With r²SCAN, we obtain for Hf₄Co₂In₅ (Pbam) a formation enthalpy of -0.26 eV per atom.
Calculations on tetragonal scheelite bismuth vanadate with an optimally tuned hybrid (PBE-based) yield a tuned percentage of short-range HF exchange of 18.0 % and a WF spread Ω for the orbital used to tune the hybrid of 1.07 Å².
With r²SCAN, we obtain for a (100)-oriented AgIrTe₄ surface (P2/m) (slab: large) an OH adsorption energy using the regularized-restored SCAN (r²SCAN) functional of 0.26 eV, an OOH adsorption energy using the regularized-restored SCAN (r²SCAN) functional of 3.70 eV and a r²SCAN relative adsorption energy ΔΔE_ads(OH − OOH) of -3.437 eV.
Calculations on a (201)-oriented Sr₈Fe₃N₈ surface (C2/m) with r²SCAN yield a work function Φ of 2.11 eV.
With HSE06+D3, we obtain for ScSb₁₅Br₄₈ (Cm) an average volume per atom of 31.5 Å³ per atom.
With r2SCAN+rVV10, we obtain for a (010)-oriented TlHP₂O₇ surface (P2₁/c) a surface energy of 0.62 J m-2.
Calculations on Na₄CrO₅ (P1̄) with r2SCAN+U yield a total magnetic moment per atom of 0.00 Bohr magnetons per atom.
Calculations on the (010) surface of La3AgSn3 (Cmcm) with r²SCAN yield a surface energy of 0.71 J m-2.
With RPBE, we obtain for a (101̄0)-oriented Ti₂GaN surface (P6₃/mmc) an O adsorption energy (RPBE) of -1.70 eV, a CO adsorption energy (RPBE) of -1.01 eV and a RPBE-calculated ΔE_ads(O) − ΔE_ads(CO) of -0.69 eV.
With r²SCAN, we obtain for Cu₂Si (Fm3̄m) a ρ of 6.26 g/cm³, an energy relative to the most stable decomposition products of 134 meV per atom, a cohesive energy of the solid of 4.09 eV per atom and a D(EF) of 0.35 per eV per atom.
Calculations on the (100) surface of YMoO3 (Pnma) with r2SCAN+U yield an energy of adsorption Ead of H bound to an anion of -0.24 eV.
With r²SCAN, we obtain for Na2Au3Ga5 (Cmc21) an average volume per atom of 18.9 Å³ per atom.